DFT results

* bare Mo(110) slab, reaction MoOCl4 → MoOCl3* + Cl* at a full inhibitor layer of acetic acid (bound by AcOH → C2H3O* + O* + ½ H2; 3.9 per nm²), less one molecule per cell,, supercell area of 1.54 nm²: rev-vdW-DF2//r2SCAN+rVV10 (remark: not checked against measurements; from a constrained structure, not a true saddle) transition-state energy referenced to the reactants at infinite separation -2.98 eV, activation energy from the adsorbed state 0.07 eV
* gas-phase reaction MoHCl4 → MoCl3 + HCl: CCSD(T)//PBE0-D3(BJ) (remark: not checked against measurements; the program warned about an electronic state; the products need a change of spin) enthalpy of activation, ΔH‡, at T = 298 K for one step 110.3 kJ/mol
* α-quartz SiO₂(0001) with a surface F density of 9.7 nm⁻², etch step (*O)SiF3 + HF(g) → *OH + SiF4(g) (HF breaking the last Si-O back bond; once the site has reacted with 1 HF), in-plane cell area of 1.44 nm²: r2SCAN+rVV10 Si-F distance at the transition state (a bond that the reaction forms) 1.90 Å, O-H distance at the transition state (a bond that the reaction forms) 1.20 Å, fluorine–hydrogen separation in the transition state for the bond that breaks 1.17 Å, silicon–oxygen separation in the transition state for the bond that breaks 1.75 Å, lower bound on the magnitude of the TS imaginary frequency 773 cm-1
* gaseous WOCl4(SMe2), name: tetrachloro(dimethyl sulfide)oxotungsten: binary-encounter-Bethe (BEB) theory on Hartree-Fock orbitals with an ωB97M-V threshold (remark: not checked against measurements; Hartree-Fock's electronic state may differ from DFT's) σ_ion (total, electron impact, 70 eV) 25.4 Å², σ_ion (total, electron impact, 100 eV) 24.8 Å², σ_ion (total, electron impact, 200 eV) 19.6 Å², σ_ion (total, electron impact, 500 eV) 11.5 Å², σ_ion (total, electron impact, 1000 eV) 6.96 Å²
* unmodified ruthenium (0001), ordered monolayer of the carboxylic acid C11H5F17O2 (R-COOH → RCOO* + ½ H2, R = 1H,1H,2H,2H-perfluorodecyl), molecules packed at 2.65 per nm², 1 to a cell: rev-vdW-DF2 number of gauche defects in the tails 0 per cell, average number of bonds to the surface 2 per molecule, average length of the bonds between the molecule's oxygen and surface ruthenium 2.09 Å
* rock-salt magnesium oxide, Sb replacing Mg, defect charge of +3: DFT-HSE06 on-site IFC of Sb (isotropic) 44.2 eV/Å²
* a-InGaO (In:Ga = 1:1), Ga atom (bonded to 4 O; 3.40 Å from the defect) at an O vacancy (charge 0; the missing O was bonded to 3 In; nearest metals In at 1.7 Å, In at 1.9 Å, In at 2.6 Å, Ga at 3.4 Å and Ga at 3.5 Å): DFT-r2SCAN (remark: not checked against measurements; a learned potential made the glass; with the core hole its sign may differ) initial-state contribution to the Ga 1s binding energy shift from the average over Ga atoms in the defect-free film 0.14 eV, initial-state chemical shift of the Ga 1s XPS binding energy from the same atom's defect-free value 0.12 eV
* the gas-phase reaction LaCp2Et → LaCp2 + Et: a collision-limit estimate on CCSD(T)//PBE0-D3(BJ) (remark: not checked against measurements; a large T1 diagnostic) log10(k∞,max/s⁻¹) at 200 °C -11.1, log10(k∞,max/s⁻¹) at 300 °C -6.0, log10(k∞,max/s⁻¹) at 400 °C -2.5
* wurtzite-type Al₀.₇₅Sc₀.₂₅N with gallium substituted on 8.33% of the cation sites, (0001) film, 0% biaxial strain, one Al₃₂Sc₁₂Ga₄N₄₈ SQS: r2SCAN+rVV10 (remark: this method missed its lab check) kt2 (electromechanical coupling) 14.3 %
* Au₂Be [No. 139]: r2SCAN + spin-orbit coupling + Boltzmann transport (remark: the same calculation in r2SCAN missed its lab check) a-axis electron mean free path at 295 K, ρλ/ρ_ph 9.41 nm, c-axis electron mean free path at 295 K, ρλ/ρ_ph 9.34 nm, current-weighted electron mean free path along the a axis at 295 K 10.1 nm, c-axis electron mean free path at 295 K (current-weighted average) 9.58 nm
* a-InGaO (In:Ga = 3:1), O atom (bonded to 4 In; 2.78 Å from the defect) at interstitial H (charge -1; as H on metal; nearest metals In at 1.8 Å, In at 2.1 Å, In at 3.1 Å, In at 3.5 Å and In at 3.7 Å): DFT-r2SCAN (remark: such values missed their lab check; a learned potential made the glass; usually not the lowest form at this charge) NQCC C_Q for ¹⁷O 1.96 MHz, η_Q 0.11
* CH₃CHCH₂(ads) on TiSi₂(021) (C49 structure, Si termination, a < c < b): detailed balance with unit sticking on rev-vdW-DF2 (remark: this method missed its lab check on binding energies) base-10 logarithm of the desorption rate constant in s⁻¹ at 200 °C 6.3, base-10 logarithm of the desorption rate constant in s⁻¹ at 300 °C 8.3, base-10 logarithm of the desorption rate constant in s⁻¹ at 400 °C 9.6
* freestanding ZrO₂ membrane with (001) faces and 6 cation layers, derived from the polar oIII polymorph (Pca2_1), polarization along c, 1 OH⁻ adsorbed on the positive surface and 1 H⁺ on the negative surface per 27 Å² cell: r2SCAN+rVV10 (remark: not checked against measurements) average bond length of 2-fold coordinated O at the negative polar surface 2.01 Å, avg. O Bader charge (bound to 2 cations, negative polar face) -1.24 e, average bond length of 3-fold coordinated O at the negative polar surface 2.18 Å, avg. O Bader charge (bound to 3 cations, negative polar face) -1.35 e, ⟨d(M–OH)⟩ for μ_2-OH on the P− face 2.19 Å, mean Bader charge on OH bonded to 2 cations at the negative polar face -0.68 e
* otherwise clean Si₀.₅Ge₀.₅(001)-(2×1) strained to the Si lattice constant (−2.0%), reaction Si2H5* → SiH(SiH3)* + H* (decomposition of an adsorbed fragment; the group's H moves to a surface Si atom that is three or more bonds from its site, and its Si atom bonds to a surface Si atom that is bonded to its site) at the two atoms of one dimer (Si-Si2H5 and Si-H), surface supercell of 2.36 nm²: r2SCAN+rVV10 (remark: this method missed its lab check on barriers; a lower path may exist; a spin crossing wasn't calculated; a structure isn't fully relaxed; one random arrangement of the alloy) forward reaction barrier, E_a,fwd 1.14 eV, energy barrier of the reverse step 0.84 eV, overall reaction barrier, maximum energy rise from any state to a subsequent state 1.14 eV
* bare TiN(100), bis(tert-butylimido)bis(dimethylamido)molybdenum adsorbed on a full inhibitor layer of butanal (bound by butanal → C4H7O* + ½ H2; 5.6 per nm²), less one molecule per cell,, 1.78 nm² cell: r2SCAN+rVV10 d(Mo_mol···H_inh), shortest 3.34 Å, elevation of the precursor's Mo above the highest non-hydrogen atom of the undisturbed layer 2.3 Å, total Bader charge of the adsorbed molecule 0.01 e
* bare RuAl(110) surface, N atom (in C2H5N; bonded to 2 C, and to Al and Ru of the surface) of reacted Ta(NMe2)5 (split into C8H24N4Ta (on Al and Ru), C2H5N (on Al and Ru) and H (on Ru)), 1.00 nm⁻² coverage: RPBE ΔSCF on r2SCAN+rVV10 geometries (remark: not checked against measurements; other products may be lower) shift in nitrogen 1s binding energy from the mean value for inequivalent nitrogen atoms bonded to 2 C and Ta in gaseous pentakis(dimethylamino)tantalum, after addition of the adsorbate-free surface's work function 0.64 eV